First-principles data

Compound & Symmetry & Case & Method & Remark & Result \\
\hline
Si(100)-(2×1), with one OH and one H on each dimer, and every OH on the same side of the row & - & surface O atom (bonded to Si, and to Mo of the adsorbate; 0.1 Å above the adsorbate-free surface's top heavy atom) beside reacted Mo(NtBu)2(NMe2)2 (turned into C12H31MoN4 (with H from the slab, on O)), coverage 0.42 per nm² & HSE06 ΔSCF on r2SCAN+rVV10 geometries & its lab check passed, but had no case like this; the surface is metastable, as it has a lower form; other products may be lower & BE(O 1s) relative to E$_{vac}$ of the surface prior to adsorption (single-line experimental calibration) 534.64 eV \\
amorphous In-Ga-O with In:Ga = 2:1 & - & O atom (bonded to 1 In and 2 Ga; 3.65 Å from the defect) at an O vacancy holding one H (charge -1; as H on metal; the missing O was bonded to 1 In and 2 Ga; nearest metals Ga at 1.8 Å, Ga at 2.0 Å, In at 2.4 Å, Ga at 2.8 Å and In at 3.1 Å) & r2SCAN & such values missed their lab check; a learned potential made the glass; it may ionize in a larger cell; metals trap two of the electrons, and in HSE06 such forms are almost never as stable as charge +1 & C_Q (e²qQ/h) of ¹⁷O 6.53 MHz; asymmetry parameter of the nuclear quadrupole interaction 0.35 \\
6-cation-layer free-standing (0001) slab of hexagonal wurtzite GaN (P63mc) & - & 2×2 in-plane supercell, A = 35 Å², 4 OH⁻ added to the positive termination and an equal number of H⁺ to the negative one & r2SCAN+rVV10 & not checked against measurements; the relaxation didn't fully converge & cation Bader charge averaged over cation layer 1 (layer 1 at the positive polar face) 1.81 e; cation Bader charge averaged over cation layer 2 (layer 1 at the positive polar face) 1.69 e; cation Bader charge averaged over cation layer 3 (layer 1 at the positive polar face) 1.62 e; cation Bader charge averaged over cation layer 4 (layer 1 at the positive polar face) 1.62 e; cation Bader charge averaged over cation layer 5 (layer 1 at the positive polar face) 1.61 e; cation Bader charge averaged over cation layer 6 (layer 1 at the positive polar face) 1.62 e \\
amorphous In-Ga-O with In:Ga = 1:2 & - & interstitial H (charge -1) & r2SCAN & not checked against measurements; a learned potential made the glass; without the cell's charged background, about 0.2 eV higher per unit of positive charge; with the core hole its sign may differ; some sites include a lasting rearrangement of the glass; most sites probably have a lower form & initial-state O 1s BE shift (avg. over O within 4 Å of the defect vs. same atoms without it, avg. of 32 sites) -0.12 eV; initial-state O 1s core-level shift (CLS) in binding energy, averaged over O within a 4 Å radius of the defect versus the same atoms in the pristine host, lowest among 32 defect sites -0.25 eV; ΔBE(O 1s) (initial state, with defect minus without for the same atoms, mean over O at r ≤ 4 Å from the defect, max over 32 sites) 0.09 eV \\
gaseous SiClI3 & - & name: chlorotriiodosilane & binary-encounter-Bethe (BEB) theory on G0W0 levels//ωB97X-D3(BJ) & not checked against measurements & total EI cross section (10 eV) 0.0514 Å²; total EI cross section (12 eV) 1.98 Å²; total EI cross section (15 eV) 6.09 Å²; total EI cross section (20 eV) 11.9 Å²; total EI cross section (30 eV) 18.7 Å²; total EI cross section (50 eV) 22.5 Å² \\
adsorbate-free CoO(100) & - & reaction Co* + H(Me2amd)(g) → Co(Me2amd)* + H* (on O) (Me2amd = N,N'-dimethylacetamidinate) at a top Co atom (originally bonded to 5 O), periodic surface cell, 1.42 nm² in area & RPBE//r2SCAN+rVV10 & not checked against measurements; a state may be metastable & reaction energy for uptake of the ligand 0.04 eV \\
InGaZnO4 & P2/m & Al on Zn's site next to a vacancy of In, with its cations ordered, on the In site with 6 O neighbours at a mean 2.19 Å, net spin 1 μB at charge -1 and 0 μB at charge -2 & DD-r2SCAN & such values missed their lab check & vertical emission energy for radiative electron capture at charge state -1 0.81 eV; vertical photoionisation energy for electron release from charge state -2 3.29 eV; E$_{em}$^vert (h⁺ capture, initial q = -2) 0.79 eV; vertical photoionisation energy for hole release from charge state -1 3.27 eV \\
rearranged form of bare monoclinic HfO2(001), then modified (O replaced by S: 8.5 per nm²) & - & recoil ejection of HfS from the surface, kick along the outward normal to the group HfS as a whole with ligands that it shared with its neighbours, which has 2 Hf-O, 3 Hf-S and 1 S-Hf bonds to the surface and whose Hf lies 1.38 Å below the highest atom, 1.06 nm² cell at 0 K, one trajectory after a recoil of 15.58 eV, the departing fragment being the kicked atoms with any ligands that hung on them, less any that have broken away & r2SCAN molecular dynamics & - & surface-normal kinetic energy of the escaping fragment at 127.84 fs 4.14 eV; surface-normal kinetic energy of the escaping fragment at 154.84 fs 2.64 eV; surface-normal kinetic energy of the escaping fragment at 196.84 fs 1.35 eV; surface-normal kinetic energy of the escaping fragment at 238.84 fs 1.19 eV; surface-normal kinetic energy of the escaping fragment at 289.84 fs 1.37 eV \\